1. eta-Ti₃Cu₃O, C on the O site (CO), 1 out of 4: PBEsol+DMFT largest paramagnetic-state d-shell local moment at long times 0.300 μ_B, largest unscreened (instantaneous) d-shell local moment 1.646 μ_B
2. NbMnCoGa(110) surface (F4̄3m), 4.2 Å thick layer: PBEsol+DMFT largest paramagnetic-state d-shell local moment at long times 2.000 μ_B, largest unscreened (instantaneous) d-shell local moment 2.679 μ_B, quasiparticle mass enhancement factor m*/m_b 3.271
3. Cu₂InMnSe₄ (I4̄2m), Ti on the Mn site (TiMn), 1 out of 4: PBEsol+DMFT largest paramagnetic-state d-shell local moment at long times 4.408 μ_B, largest unscreened (instantaneous) d-shell local moment 4.463 μ_B
4. Mn2Pd7Sn3 (I4/mmm): PBEsol+DMFT largest paramagnetic-state d-shell local moment at long times 3.985 μ_B, largest unscreened (instantaneous) d-shell local moment 4.065 μ_B
5. RhPd₄Ni₄ (I4/mmm): PBEsol+DMFT largest paramagnetic-state d-shell local moment at long times 0.456 μ_B, largest unscreened (instantaneous) d-shell local moment 1.270 μ_B, quasiparticle mass enhancement factor m*/m_b 1.986
6. YNbAsO (P4/nmm): PBEsol+DMFT largest paramagnetic-state d-shell local moment at long times 0.157 μ_B, largest unscreened (instantaneous) d-shell local moment 1.728 μ_B, quasiparticle mass enhancement factor m*/m_b 1.127
7. wolframite InTaO₄, Mo on the Ta site (MoTa), 1 out of 4: PBEsol+DMFT largest paramagnetic-state d-shell local moment at long times 0.859 μ_B, largest unscreened (instantaneous) d-shell local moment 1.616 μ_B
8. Sc2Mn2FeCo3C2 (Fmmm): PBEsol+DMFT largest paramagnetic-state d-shell local moment at long times 1.283 μ_B, largest unscreened (instantaneous) d-shell local moment 2.208 μ_B, quasiparticle mass enhancement factor m*/m_b 2.347